Calculated properties

Task: estimate the MS2 result for cubic AuMoZr2 (#225) (keeping the Ti2MoAu lattice).
Answer: mean density of states in a window of roughly ±0.2 eV centred on EF 0.675 states/eV per atom and mean Fermi speed 4.638 10⁵ m/s

Task: estimate the MACE-MPA-0 (machine-learned potential) result for orthorhombic Mo3Nb2Ti (#35).
Answer: K0 207 GPa